compound  symmetry  theory  r2SCAN Eg w/o SOC [eV]
K2Pt(SH)6  #147  DFT-r2SCAN  2.24
VOF3  #7  DFT-r2SCAN  3.50